Simulation summary

## Sn2Pd4Ca (101) surface (I4/mcm, #140), 11.6 Å slab
DFT-LDA results
density of states N(E) averaged over approximately E_F ± 0.2 eV: 0.448 states/eV per atom

## AlGa8Pd6 (10-11) surface (R-3, #148), 11.7 Å slab
HISS results
density of states N(E) averaged over approximately E_F ± 0.2 eV: 0.260 states/eV per atom

## Sr2Bi3 (Immm)
DFT-LDA results
density of states N(E) averaged over approximately E_F ± 0.2 eV: 0.486 states/eV per atom

## Zr2CS MAX phase (11-20) surface (P63/mmc, #194), 6.8 Å slab
DFT-LDA results
density of states N(E) averaged over approximately E_F ± 0.2 eV: 0.557 states/eV per atom